Calculated properties

A Si atom (in a molecule with no bond to the surface; bonded to 4 O) of intact adsorbed Si(OEt)4 on amorphous SiO2 with a surface Si-CH3 density of 4.1 nm⁻² (coverage 0.69 per nm²) was studied in PBEsol ΔSCF on r2SCAN+rVV10 geometries (remark: not checked against measurements; one small patch, and a learned potential made the glass), where its core-level Si 2p3/2 binding-energy shift (relative to Si bonded to 4 O in gaseous Si(OEt)4) equals -0.66 eV.